{"compound": "amorphous In-Ga-Zn oxide (In:Ga:Zn = 1:2:1)", "system": "O atom (bonded to 1 Ga and 2 Zn; 3.24 Å from the defect) at an O vacancy holding two H (charge 0; as two H on metals; the missing O was bonded to 1 Ga and 3 Zn; nearest metals Zn at 1.7 Å, Zn at 1.9 Å, Zn at 1.9 Å, Ga at 2.4 Å and In at 3.5 Å)", "method": "LAK on r²SCAN geometries", "remark": "such values missed their lab check; a learned potential made the glass; includes a lasting rearrangement of the glass", "NQCC C_Q for ¹⁷O [MHz]": 2.88}
{"compound": "pristine Si(001)(2×1)", "system": "band of the rock of SiH3 bonded to Si (mixed with the antisymmetric Si-C stretch of C bonded to four Si; rock of SiH2 bonded to C and Si; the higher in wavenumber of 2 such; one mode per cell) at the reacting site after the step Si2H6(g) → Si2H5* + H* (at the two atoms of one dimer (bare Si and bare C)), 2.4 nm² surface cell", "method": "r²SCAN+rVV10", "remark": "the product may have lower forms; less sure, as it couples to atoms that were held", "harmonic frequency [cm^-1]": 527, "harmonic frequency ω of the deuterated analog (D for H) [cm^-1]": 424}
{"compound": "Si in hcp Ru at the symmetric tilt grain boundary with boundary plane (11-21) and rotation axis [1-100]", "system": "solute on the most highly compressed Ru site, 0.84 nm² of boundary per solute atom", "method": "r²SCAN", "remark": "this method missed its lab check", "dopant or impurity segregation energy, bulk Ru substitutional site as zero (negative if trapped) [eV]": -0.16}
{"compound": "Ga1 N1", "system": "Li substituting for Ga next to Ge substituting for Ga, charge -1, Cs symmetry, local vibrational mode: the 6th highest of 8, in a phonon gap", "method": "r²SCAN", "KE(defect Li)/KE(mode)": 0.31, "proportion of the vibrational mode's kinetic energy carried by an N neighbour 2.01 Å away from the Li of the defect (greater share of 2 such neighbours)": 0.19, "fraction of the mode's kinetic energy on an N atom 2.01 Å from the defect's Li (smaller fraction of 2 such atoms)": 0.17, "mode KE fraction on one nearby Ga": 0.06, "polar angle θ of the displacement relative to c (defect Li) [deg]": 85}
{"compound": "hydroxylated (0001) surface of α-Al2O3 at a bridging OH coverage of 15.3 nm⁻²", "system": "band of the bend of OH bonded to two Al (mixed with the rock of CH3 bonded to Si; the lower in wavenumber of 2 such; 2 modes per cell) at the reacting site after the step O-H* + SiMe2(NMe2)2 → O-SiMe2(NMe2)* + HNMe2, 1.4 nm² surface cell", "method": "GGA-PBEsol", "remark": "not checked against measurements; the product may have lower forms; less sure, as it couples to atoms that were held", "infrared intensity per cell for polarization perpendicular to the surface [km/mol]": 8.8}
{"compound": "HfZrO4", "space_group": "P-1", "system": "interstitial As, an ordered alloy, with the pure elements as reservoirs", "method": "HSE", "remark": "a lower state may be missing; not checked against measurements", "formation energy with the Fermi level at midgap [eV]": 4.04, "favored charge state for the Fermi level at the gap center [e]": 3, "E_f(q = +3, EF = E_VBM) [eV]": -4.14, "E_f(q = +1, EF = E_VBM) [eV]": 1.91, "E_f(q = -1, EF = E_VBM) [eV]": 10.23, "E_f(q = -3, EF = E_VBM) [eV]": 19.08}
{"compound": "gas-phase proton-transfer reaction Ir(CH2CHCH2)(CO)3 + HI → IrI(CO)3 + CH3CHCH2", "method": "ωB97X-D3(BJ)", "length of the newly formed Ir–I bond in the first product [Å]": 2.62, "Mayer bond order of the new Ir-I bond in the first product": 0.75, "net atomic charge of Ir in the first product by Hirshfeld partitioning [e]": -0.04, "H-C bond length in the second product (bond formed by the reaction) [Å]": 1.10, "H–C Mayer bond order in the second product (new bond)": 0.96}
{"compound": "pristine m-HfO2(-111) surface", "system": "band of the Mo-O stretch of O bonded to Hf and Mo (the lower in wavenumber of 2 such; one mode per cell) at the reacting site after the step MoO2Cl2 → MoO2Cl* + Cl*, 1.3 nm² surface cell", "method": "GGA-PBEsol", "remark": "not checked against measurements; the product may have lower forms", "infrared intensity per cell for polarization perpendicular to the surface [km/mol]": 19}
{"compound": "borosilicate glass with four B to 15 Si (modelled as Si30B8O72)", "system": "reaction Si-O + HF → Si-F + H-O of one molecule with one Si-O bond, at one 1.62 Å bond picked for a low transition state, with the attacked Si bonded to 4 O, and the leaving O to 2 Si at an angle of 130° to the bond", "method": "PBE0-D3(BJ) on r²SCAN+rVV10 geometries", "remark": "barely checked against measurements; the glass is a bond-switching model; probably about 0.2 eV too low, to judge by coupled cluster on molecules; the attacked bond doesn't fully break", "transition state energy ETS (referenced to the free gas and pristine glass) [eV]": 0.80, "transition-state energy above the molecule's lowest state beside the bond [eV]": 1.11}
{"compound": "elementary step cyclo[CH(SiH3)CHCHCHCH]* → cyclo[CH(SiH2)CHCHCHCH]* + H* on the Ni/Si-terminated NiSi(111) surface", "method": "optB88-vdW//rev-vdW-DF2", "remark": "the same calculation in rev-vdW-DF2 missed its lab check; no saddle, as the path falls straight to the products", "proposed-path barrier height above the adsorbed initial state [eV]": 0.43, "E_max(proposed path) − E(gas-phase reactant) [eV]": -1.31}
{"compound": "low-density a-InGaZnO4 model with ρ = 5.53 g·cm⁻³", "system": "In atom (neighbours O at 2.03, 2.09, 2.21 and 2.22 Å; nearest metal In at 3.04 Å; 2.26 Å from the defect) at an O vacancy (charge +1; the missing O was bonded to 4 In; nearest metals In at 2.2 Å, In at 2.3 Å, In at 2.5 Å, In at 2.5 Å and Ga at 3.5 Å)", "method": "r²SCAN", "remark": "not checked against measurements; a learned potential made the glass; this method's Ga and In couplings were 30 to 70% too small in two measured radicals; the isotropic part lacks core polarization; this form is never the stable one in HSE06", "A_iso(¹¹⁵In) [MHz]": 1515, "smallest-magnitude principal value of the ¹¹⁵In hyperfine tensor [MHz]": 1467, "intermediate-magnitude principal value of the ¹¹⁵In hyperfine tensor [MHz]": 1473, "principal value of A(¹¹⁵In) with the largest magnitude [MHz]": 1605}
{"compound": "amorphous SiO2 with 4.1 OH groups/nm²", "system": "C atom (in C4H8O; bonded to H, O and C, and to O of the surface) of reacted butanal (inserted into a surface Si-O bond), adsorbed at an areal density of 0.69/nm²", "method": "r²SCAN ΔSCF on r²SCAN+rVV10 geometries", "remark": "not checked against measurements; one small patch, and a learned potential made the glass; the surface is metastable, as it has a lower form; other products may be lower", "core-level C 1s binding-energy shift (relative to C bonded to H, O and C in gaseous butanal) [eV]": 0.37, "initial-state part of the C 1s shift (relative to C bonded to H, O and C in gaseous butanal) [eV]": 1.73, "final-state (screening) part of the C 1s shift (relative to C bonded to H, O and C in gaseous butanal) [eV]": -1.36}
{"compound": "otherwise H-covered Ge(110)", "system": "reaction GeH2(g) → GeH2* (addition to dangling bonds; the Ge atom bridges the two sites) at two bonded surface atoms (bare Ge and bare Ge), 1.36 nm² cell", "method": "HSE06-D3(BJ)//r²SCAN+rVV10", "remark": "not checked against measurements", "reaction energy with the separated reactants as the zero of energy, to the product [eV]": -2.26}
{"compound": "wet-etch step in which aqueous H2PO4⁻ breaks the Si-O bond of the SiO2 cluster model Si(OH)F2-OSiH3", "system": "3 added explicit waters, c(etchant) = 1 mol/L, associative path instead of the lowest path located", "method": "LC-ωPBE-D3(BJ)/SMD//B3LYP-D4", "remark": "this method missed its lab check", "maximum Gibbs energy rise from the reactants or any minimum to a later transition state at 25 °C [kJ mol⁻¹]": 42.1}
{"compound": "initially bare Si0.5Ge0.5(100), with buckled dimers (p(2×2)), after adsorbing 9.8 Br per nm²", "system": "removal of one surface atom as GeBr4(g), 1.23 nm² supercell", "method": "RPBE//r²SCAN+rVV10", "remark": "not checked against measurements; a rebuilt layer, which a real surface needn't reach; an upper bound; one random arrangement of the alloy", "removal energy at the easiest site found, with any ligands taken from the surface [eV]": 0.28}
{"compound": "amorphous In-Ga-O with In:Ga = 1:5", "system": "Ga atom (bonded to 4 O; 3.36 Å from the defect) at an O vacancy holding one H (charge +1; as H on metal; the missing O was bonded to 3 Ga; nearest metals Ga at 1.9 Å, Ga at 2.1 Å, Ga at 2.3 Å, In at 3.0 Å and Ga at 3.4 Å)", "method": "r²SCAN", "remark": "such values missed their lab check; a learned potential made the glass", "⁷¹Ga NMR quadrupolar coupling parameter C_Q [MHz]": 19.9, "quadrupolar asymmetry parameter ηQ": 0.14}
{"compound": "tetragonal (P42/nmc) ZrO2 with N on 3.12% of the anion sites and H on 3.12% of the anion sites", "system": "relaxed lattice, Zr32O60N2H2 simulation cell", "method": "r²SCAN+rVV10", "remark": "not checked against measurements", "one third of the trace of the optical dielectric tensor": 5.28}
{"compound": "removal of CO from gaseous Pd(CO)4 to leave Pd(CO)3", "method": "B2GP-PLYP-D3(BJ)//ωB97X-D3(BJ)", "remark": "not checked against measurements", "dissociation energy at 0 K [eV]": 0.55}
{"compound": "the gas-phase reaction Rh(CO)3(NO) → Rh(CO)2(NO) + CO", "method": "a collision-limit estimate on ωB97M-V//PBE0-D3(BJ)", "remark": "not checked against measurements", "log10 of an upper bound on the high-pressure rate constant in s⁻¹ at 200 °C": 9.6, "log10 of an upper bound on the high-pressure rate constant in s⁻¹ at 300 °C": 11.1, "log10 of an upper bound on the high-pressure rate constant in s⁻¹ at 400 °C": 12.2}
{"compound": "amorphous In-Zn oxide (In:Zn = 1:3)", "system": "O atom (bonded to 3 In and 1 Zn; 3.62 Å from the defect) at an O vacancy (charge 0; the missing O was bonded to 1 In and 3 Zn; nearest metals Zn at 1.7 Å, Zn at 1.9 Å, In at 2.2 Å, Zn at 2.4 Å and Zn at 3.1 Å)", "method": "r²SCAN", "remark": "not checked against measurements; a learned potential made the glass; it may ionize in a larger cell; with the core hole its sign may differ", "initial-state contribution to the O 1s binding energy shift from the average over O atoms in the defect-free film [eV]": 0.24, "initial-state O 1s core-level shift (CLS) from the same atom's binding energy in the pristine structure [eV]": -0.06}
{"compound": "reaction Mo(Cp)* + O* → Mo(cyclo[CCHCHCHCH])* + OH* on Mo(111)", "method": "rev-vdW-DF2", "remark": "this method missed its lab check", "activation barrier from reactants adsorbed at infinite separation [eV]": 1.41}
{"compound": "amorphous indium gallium zinc oxide with an atomic ratio of In:Ga:Zn = 1:1:4", "system": "Zn atom (bonded to 4 O; 3.95 Å from the defect) at an O vacancy holding one H (charge -1; as H on metal; the missing O was bonded to 2 Ga and 1 Zn; nearest metals Ga at 1.8 Å, Zn at 1.9 Å, Ga at 2.7 Å, Ga at 3.1 Å and Ga at 3.4 Å)", "method": "HSE06 on r²SCAN geometries", "remark": "such values missed their lab check; a learned potential made the glass; it may ionize in a larger cell; metals trap two of the electrons, and in HSE06 such forms are almost never as stable as charge +1; the sign means little, as η is near 1", "zinc-67 quadrupolar coupling C_Q [MHz]": -13.0}
{"compound": "gas-phase reaction MoHCl3 → MoCl2 + HCl", "method": "r²SCAN-D4//PBE0-D3(BJ)", "remark": "not checked against measurements; the products need a change of spin", "enthalpy of activation at 298 K (one step) [kJ mol⁻¹]": 262.4}
{"compound": "c-In2O3", "system": "In vacancy defect next to Zr substituting for In, defect charge -2, sites: In (6 × O at 2.18 Å) and In (6 × O at 2.13–2.23 Å)", "method": "r²SCAN", "Bader charge of one O atom 3.2 Å from the defect center [e]": -1.33, "Bader charge of one O atom 3.7 Å from the defect center [e]": -1.33, "mean Bader charge per atom for 2 O atoms lying 3.9 Å from the defect center [e]": -1.25, "mean Bader charge per atom for 2 In atoms lying 4.4 Å from the defect center [e]": 1.93, "Bader charge of one In atom 4.9 Å from the defect center [e]": 1.93}